tetragonal YAgTe2 (yttrium silver telluride) (P-421m), Ag self-interstitial; HSE; donor level (0/+) above Ev: 1.43 eV; donor level (0/+) below Ec: 0.02 eV
orthorhombic SrO3 (strontium oxide) (Aea2), N at the O position, site at 0 0 0.47, multiplicity 4, Wyckoff letter a; r2SCAN with HSE06 band edges; ZPL energy for hole capture by the -1 charge state: 3.06 eV; Franck–Condon shift for hole capture at charge -1: 1.34 eV; mean phonon energy Eph for capture of a hole by the -1 charge state: 77 meV; Huang–Rhys factor S (lower bound, hole capture, q = -1): 17.5; ΔEb (classical, nonradiative hole capture, q = -1): 0.55 eV; Eem (radiative h⁺ capture, initial charge -1): 1.71 eV
monoclinic Sr2YAg5S6 (strontium yttrium silver sulfide) (C2/m), Sr vacancy, defect formation energy minimized over growth conditions; r2SCAN with HSE06 band edges (remark: further charges may be stable); defect formation energy with EF halfway between the VBM and CBM: 0.30 eV
hexagonal KAg5S3 (potassium silver sulfide) (P-62c), electron self-trapping; r²SCAN (remark: no self-trapped carrier was found); self-trapping energy EST: 0.00 eV
Y10Sn3Sb3 (P-62m), (10-11) surface, ending in Sb over Y; r²SCAN; vacuum work function: 3.37 eV
alpha-alumina, pair made of Mg at the Al position and a Cu interstitial; HSE (remark: the host may rearrange around Mg_Al–Cu_i(-2); Mg_Al–Cu_i can rearrange into a lower defect; shallow levels aren't counted); lowest charge at which the defect is stable: -2 e
defect chalcopyrite zinc gallium selenide, Se on the Zn site; HSE; double donor level (+/2+) above Ev: 0.18 eV; double donor level (+/2+) below Ec: 2.34 eV; donor level (0/+) above Ev: 0.61 eV; donor level (0/+) below Ec: 1.91 eV; acceptor level (−/0) above Ev: 1.88 eV; acceptor level (−/0) below Ec: 0.64 eV
monoclinic Sr5P8 (strontium phosphide) (C2/m), S at the P position, 4i Wyckoff site with reduced coordinates (0.29, 0, 0.74); r2SCAN+rVV10 with HSE06 band edges; no. of unpaired electrons for defect charge +1: 0.00; no. of unpaired electrons for defect charge 0: 1; no. of unpaired electrons for defect charge -1: 0.00
tetragonal thorium oxyselenide (ThOSe) (P4/nmm), Se self-interstitial; DD-RSH-CAM (remark: further charges may be stable); transition level (0/2+) above Ev: 0.44 eV; transition level (0/2+) below Ec: 1.33 eV
orthorhombic PuMoB4 (plutonium molybdenum boride) (Pbam), (100) surface plane, terminated by B (out of PuMoB2) over B, PuMoB (out of PuMoB2) and B; r²SCAN; sphere-integrated magnetisation of the outermost plutonium atoms: 4.56 μ_B
diamond (carbon), pair made of a P substitutional and a Sn substitutional; r²SCAN (remark: P_C–Sn_C(-1) may not be converged); transition level (−/+) above Ev: 3.61 eV
Sr2Co(BO3)2 (C2/m); r2SCAN+U; net spin moment: 0.00 Bohr magnetons per atom